Calculated properties

Formula & Symmetry & Case & Functional & Remark & Formation energy [eV/atom] & expt. \\
\hline
TiNbNi$_{2}$Cu$_{2}$ & P-3m1 & - & BEEF-vdW & - & -0.12 & - \\
Co2Cu3Pd3 & Pmmm & 1 + 1 superlattice & r²SCAN & - & 0.01 & - \\
CaPd$_{2}$Al & Pmmn & - & MACE-MPA-0 (machine-learned potential) & - & -0.78 & - \\
Ti5Cr & P-62m & - & SevenNet-0 (machine-learned potential) & doubtful: it relaxed to a cell whose proportions differ from the given one's by over 8% & 0.01 & - \\
GdInO3 & P3m1 & 1 + 1 superlattice & PBEsol & - & -2.51 & - \\
TaNbCo$_{6}$ & P4/mmm & 2/2 superlattice & PBEsol & - & -0.24 & - \\
Fe$_{2}$RuRhPt$_{2}$ & P4mm & 2/2 superlattice & r²SCAN & doubtful & -0.10 & - \\
Fe2Pd4CuAg & P4/mmm & 1 + 1 superlattice & MACE-MPA-0 (machine-learned potential) & - & -0.09 & - \\
NbIr$_{3}$ & P6$_{3}$/mmc & - & mBEEF & - & -0.68 & - \\
TaNi3AlGa & Pmmm & 2 + 2 superlattice & PET-OMat-S (machine-learned potential) & - & -0.41 & - \\
Sc$_{3}$InSe$_{6}$ & R3 & - & PET-OMat-S (machine-learned potential) & - & -1.35 & - \\
Al$_{2}$Ga$_{2}$Se$_{3}$STe$_{2}$ & Cm & 1/1 superlattice & PBEsol+D3 & doubtful: it includes the strain energy of another functional's geometry & -0.61 & - \\
AgCuCdSnS$_{4}$ & I-4 & - & r²SCAN & - & -0.48 & - \\
Sc$_{2}$B & Fd-3m & - & r²SCAN & - & -0.09 & - \\
CaIrPtSi$_{2}$ & P4/nmm & - & HSE06 & - & -1.05 & - \\
zircon-type YCrO$_{4}$ & - & - & PBEsol & - & -2.71 & - \\
In$_{2}$Au$_{4}$BiSb & Amm2 & 1/1 superlattice & PET-OMAD-S (machine-learned potential) & - & -0.12 & - \\
Ga$_{2}$PSb & Cm & - & LDA & - & -0.19 & - \\
Ba$_{2}$ZrPbO$_{6}$ & C2/m & - & PBEsol & - & -2.59 & - \\
Si$_{2}$Ge$_{2}$N$_{4}$SO & Cm & 2/2 superlattice & PBEsol & - & -0.91 & - \\
Lu$_{3}$PbC & Pm-3m & - & mBEEF & doubtful: it includes the strain energy of another functional's geometry & -0.64 & - \\
Mg$_{2}$C$_{3}$ & C2/m & - & PBEsol & - & 0.20 & Mg2C3 (Pnnm): formation enthalpy = 0.165 eV/atom (298 K) \\
Ti$_{6}$InSn & Pmm2 & 1/1 superlattice & MACE-MPA-0 (machine-learned potential) & - & -0.22 & - \\
BaLiAgGa & P2/m & 1/1 superlattice & WC & doubtful: it includes the strain energy of another functional's geometry & -0.27 & - \\
CaYSeS & P4/mmm & 1 + 1 superlattice & r2SCAN+SOC & doubtful: it includes the strain energy of another functional's geometry & -2.25 & - \\
Ta$_{2}$Nb$_{2}$FePt & Cmmm & 2/2 superlattice & PBEsol & - & -0.27 & - \\
MoS$_{2}$ & R-3m & - & RPA@r2SCAN & - & -0.75 & MoS2 (molybdenite, C7, P63/mmc): formation enthalpy = -276.1 kJ/mol (298.15 K) \\
Co$_{4}$Pt$_{2}$Cu$_{3}$Ni$_{3}$ & Pmm2 & 1/1 superlattice & SevenNet-0 (machine-learned potential) & - & 0.02 & - \\
Ti$_{3}$Pt & Pm-3m & - & LDA & doubtful: it includes the strain energy of another functional's geometry & -0.49 & - \\
Ta2Te2Se3S3 & C2 & 2 + 2 superlattice & r²SCAN & doubtful: it includes the strain energy of another functional's geometry & -0.51 & - \\
HfTaO$_{4}$ & P2/m & - & r2SCAN+rVV10 & doubtful: it includes the strain energy of another functional's geometry & -3.05 & - \\
NiPtAu$_{2}$Ag$_{4}$ & Pm & 1/1 superlattice & PBEsol & - & 0.04 & - \\